DFT results

Q: What does r2SCAN+SOC give for Mo2Zr3HfSi4 (Amm2, orthorhombic) (-2% biaxial strain parallel to (001))?
A: The theoretical band gap is 0.0 eV.

Task: estimate the HSE06+D3(BJ) result for Zr2Sn2Se7Te (Pm, monoclinic).
Answer: theoretical band gap 0.0 eV

Q: What does DFT (r2SCAN) give for WNb3Si2C6 (P3m1, trigonal)?
A: The theoretical band gap is 0.0 eV.

Q: What does DFT (LDA) give for cubic Laves phase Al2Ho (remark: not the ground state)?
A: The theoretical band gap is 0.0 eV.

Task: estimate the HSE03 result for Al5Co4Mo (P4/mmm, tetragonal) (ε_biax = +2.4% in the (001) plane, all other strains zero).
Answer: theoretical band gap 0.0 eV

Task: estimate the DFT (r2SCAN) result for V2CSb (P63/mmc, hexagonal) (+1.5% biaxial strain parallel to (0001)).
Answer: theoretical band gap 0.0 eV

Task: estimate the GW (G0W0@r2SCAN) result for NbKI5Cl (P1, triclinic).
Answer: theoretical band gap 1.6 eV

Task: estimate the hybrid DFT (HSE06) result for GaAl3Cd2Te8 (C2, monoclinic).
Answer: theoretical band gap 2.4 eV

Q: What does HSE06+D3 give for CuCN (P6mm, hexagonal) (remark: doubtful: two programs disagree under rev-vdW-DF2)?
A: The theoretical band gap is 3.0 eV.

Q: What does SOGGA give for RuZr6O (P-1, triclinic)?
A: The theoretical band gap is 0.0 eV.

Task: estimate the optB88-vdW result for GaPtIrFe (F-43m, cubic).
Answer: theoretical band gap 0.0 eV

Task: estimate the hybrid DFT (HSE06) result for Al4Zn3La2Mg (P-4m2, tetragonal).
Answer: theoretical band gap 0.0 eV